{"formula": "bare Si(100) in the p(2×2) buckled-dimer reconstruction", "case": "surface Si atom (bonded to H and 3 Si, and to Al of the adsorbate; 0.6 Å below the adsorbate-free surface's top heavy atom) beside reacted AlHMe2 (split into CH4Al (on Si) and CH3 (on Si)), adsorbed at an areal density of 0.85/nm²", "xc": "r2SCAN ΔSCF on r2SCAN+rVV10 geometries", "remark": "its lab check passed, but had no case like this; other products may be lower", "Si 2p3/2 XPS peak position on a binding-energy scale zeroed at the adsorbate-free surface's vacuum level and calibrated with one measured line [eV]": 104.59, "Si 2p3/2 core-level shift with respect to the substrate line [eV]": 0.34, "initial-state Si 2p3/2 chemical shift referenced to the substrate signal [eV]": 0.21, "relaxation contribution to the Si 2p3/2 chemical shift with respect to the substrate peak [eV]": 0.13}
{"formula": "Ru(0001) bearing 4.0 terrace Cl per nm²", "case": "etch step *RuO2 + *Cl → RuO2Cl(g) (the Ru is an adatom, and takes Cl from the terrace), surface unit cell of 1.01 nm²", "xc": "r2SCAN+rVV10", "remark": "the open-shell product is less sure", "ΔZPE of reaction with the products at infinite separation [eV]": -0.03}
{"formula": "gas-phase reaction e + HO2 → OH + O⁺ + 2e", "case": "parent molecule: hydroperoxyl radical", "xc": "B2GP-PLYP-D3(BJ)//ωB97X-D3(BJ)", "remark": "not checked against measurements", "E_th (thermochemical, 0 K) [eV]": 16.28}
{"formula": "gas-phase reaction Hf(SiMe3)(OMe)3 → Hf(OMe)3 + SiMe3", "xc": "a collision-limit estimate on r2SCAN-D4//PBE0-D3(BJ)", "remark": "not checked against measurements", "upper bound on log10(k∞/s⁻¹) at 200 °C": -6.2, "upper bound on log10(k∞/s⁻¹) at 300 °C": -1.5, "upper bound on log10(k∞/s⁻¹) at 400 °C": 1.8}
{"formula": "bixbyite indium sesquioxide", "sg": "Ia-3, no. 206", "case": "Fe incorporated on the In sublattice, charge +2, spin 3/2, on the In site with 6 O at a mean 2.18 Å, about S6 symmetry, nucleus: In with 6 O at 2.13 to 2.23 Å, 6.35 Å from the atom with the most spin, mean of 6 alike", "xc": "PBEsol on HSE06 geometries", "remark": "the isotropic part lacks core polarization", "¹¹⁵In isotropic hyperfine constant [MHz]": -0.30, "¹¹⁵In anisotropic HF coupling A_aniso (A∥ = A_iso + 2A_aniso) [MHz]": 0.08}
{"formula": "tetragonal Ag2SrGe2", "sg": "I4/mmm, no. 139", "xc": "r2SCAN meta-GGA", "remark": "not checked against measurements", "areal ballistic conductance for transport normal to the (001) plane [×10¹⁵ S/m²]": 0.550, "areal ballistic conductance for transport normal to the (100) plane [×10¹⁵ S/m²]": 0.425, "areal ballistic conductance for transport normal to the (110) plane [×10¹⁵ S/m²]": 0.429, "areal ballistic conductance for transport normal to the (101) plane [×10¹⁵ S/m²]": 0.447, "areal ballistic conductance for transport normal to the (111) plane [×10¹⁵ S/m²]": 0.437, "⟨G/A⟩ in the ballistic limit, averaged over all plane normals [×10¹⁵ S/m²]": 0.472}
{"formula": "surface-hydroxylated m-HfO2(001) (7.6 OH_br/nm²)", "case": "Sn atom (in C6H18N3Sn; bonded to 3 N, and to 3 O of the surface) of the adsorbed product of the step O-H* + Sn(NMe2)4 → O-Sn(NMe2)3* + HNMe2, adsorbed at an areal density of 0.95/nm²", "xc": "HSE06 ΔSCF on r2SCAN+rVV10 geometries", "remark": "its lab check passed, but had no case like this; its calibration, in a metal, may not carry over; the product may have lower forms", "Sn 3d5/2 XPS peak position on a binding-energy scale zeroed at the adsorbate-free surface's vacuum level and calibrated with one measured line [eV]": 491.21}
{"formula": "the asymmetric 45.0° tilt grain boundary about [110], (-2 2 7)/(-5 5 3) in CsCl-type RuAl", "xc": "r2SCAN meta-GGA", "remark": "a lower structure may exist", "area-normalised excess volume [Å]": 0.34, "minimum Al–Al separation [Å]": 2.41, "shortest Al-Ru contact [Å]": 2.30, "minimum Ru–Ru separation [Å]": 2.41}